an Al vacancy near the Si₃N₄/polar-Al₀.₂₅Ga₀.₇₅N interfaces (Al₀.₂₅Ga₀.₇₅N side of interface 2, the N-face (0001̄) of Al₀.₂₅Ga₀.₇₅N facing Si₃N₄, 1.4 Å in, 4 N neighbours) was studied in TASK (remark: one site in one model; includes a wider rearrangement of the stack; not converged with the cell's size; the same calculation in HSE06 missed its lab check), where its -1/-2 CTL relative to the Al₀.₂₅Ga₀.₇₅N VBM equals 0.82 eV and its -2/-3 CTL relative to the Al₀.₂₅Ga₀.₇₅N VBM equals 1.88 eV.
Within r²SCAN, N at the O site near the Al₀.₂₅Ga₀.₇₅N(0001) interface with Al₂O₃ on top (amorphous Al₂O₃ side of interface 1, 1.0 Å in, Al₀.₂₅Ga₀.₇₅N Ga face (0001), bonded to 2 Al + 1 Ga) (remark: one site in one model; the glass itself may hold the carrier; a nearby site is lower; a lower state of another sort isn't counted; includes a wider rearrangement of the stack; not converged with the cell's size; the same calculation in HSE06 missed its lab check) is found to have a +3/+2 CTL relative to the Al₀.₂₅Ga₀.₇₅N VBM of 0.11 eV.
an Al vacancy near the SiO₂/polar-Al₀.₂₅Ga₀.₇₅N interfaces (Al₀.₂₅Ga₀.₇₅N side of interface 2, the N-face (0001̄) of Al₀.₂₅Ga₀.₇₅N facing SiO₂, 1.4 Å in, 4 N neighbours) was studied in TASK (remark: one site in one model; one charge is only metastable; the defect moves or rebonds away from this site; includes a wider rearrangement of the stack; not converged with the cell's size; the same calculation in HSE06 missed its lab check), where its +3/+2 CTL relative to the Al₀.₂₅Ga₀.₇₅N VBM equals -0.03 eV.